Al<sub>5</sub>RuCuCo<sub>2</sub>Pt (space group Cm), [010] axis strained uniaxially by +3% by r2SCAN -> longest distance from Al to its first shell of neighbours 3.096 Å, mean transverse strain -0.792 %
CuIn3 (space group P63/mmc) by PBEsol -> formation energy 0.16 eV per atom
K<sub>2</sub>CuAuF<sub>6</sub> (potassium copper gold fluoride) (space group I4/mmm) by PET-MAD-S 1.6 (machine-learned potential) (remark: without LO-TO splitting) -> highest zone-center phonon frequency 519 cm⁻¹
CuIn<sub>5</sub> intermetallic (space group Cmmm), keeping the AgIn<sub>5</sub> lattice by r2SCAN -> mean distance to the nearest neighbour 3.147 Å, mean distance from the Cu site to its 12 nearest neighbours 3.175 Å
Hf<sub>7</sub>Ni<sub>6</sub> intermetallic (space group R-3m), keeping the Ti<sub>7</sub>Ni<sub>6</sub> lattice by r2SCAN -> calculated band gap 0.00 eV
Mg2Y2Rh4SnSi3 (space group C2/m) by r2SCAN -> density 6.599 g/cm³, mean distance to the nearest neighbour 2.586 Å, lattice constant a 13.52 Å, lattice constant b 8.483 Å, lattice constant c 9.951 Å, β of the conventional cell 132.1 °
NpN (neptunium nitride) (space group P6<sub>3</sub>mc) by PBEsol -> net magnetic moment 1.97 μB per atom [experiment: NpN (NaCl type, Fm-3m): saturation moment per atom 0.7 μB]
n-butane (C<sub>4</sub>H<sub>10</sub>) by HSE06+D3 (remark: doubtful) -> hole mass (harmonic mean over directions) 3.330 m_e
Cu<sub>6</sub>InGe (copper indium germanide) (space group P4/mmm) by r2SCAN -> volume 13.1 Å³ per atom
MnAl2 (space group P4/mmm), spins parallel by PBEsol -> density of states within about 0.4 eV of the Fermi level 0.660 states/eV per atom, spin polarisation near the Fermi level 4.90 %
UPd4Sn (space group No. 216) by PBEsol+SOC (remark: doubtful: the cells may be in different spin or electronic states, so their differences needn't come from the stated change) -> density of states within about 0.2 eV of the Fermi level 1.923 states/eV per atom
InNbO4 (space group P2/c), +1.5% uniaxial strain along [010], other dimensions held by HSE06 -> onset of strong absorption (10 per μm) 5.163 eV, reflectance at 589 nm 13.51 %, refractive index at 589 nm 2.162, extinction coefficient at 589 nm 0.000, refractive index at 193 nm 2.535, extinction coefficient at 193 nm 1.463
InSiS<sub>3</sub> (space group P-31m) by MACE-MPA-0+D3(BJ) (machine-learned potential) -> shear modulus (Hill average) 17.65 GPa, Young's modulus (Hill average) 44.97 GPa, elastic constant C11 113.9 GPa, elastic constant C12 37.80 GPa, elastic constant C13 9.60 GPa, elastic constant C33 29.55 GPa
Hf7SiC2N2 (space group Pmm2) by SCAN (remark: doubtful: it includes the strain energy of another functional's geometry) -> formation energy -0.80 eV per atom
Al<sub>5</sub>MoRh<sub>4</sub> intermetallic (space group P4/mmm) by r2SCAN -> density 7.853 g/cm³, mean distance to the nearest neighbour 2.587 Å, lattice constant a 2.966 Å, lattice constant c 15.44 Å, mean distance from the Al site to its first shell of neighbours 2.759 Å
Ba2Zn2Se3S (space group P1) by SCAN+rVV10 -> calculated band gap 2.18 eV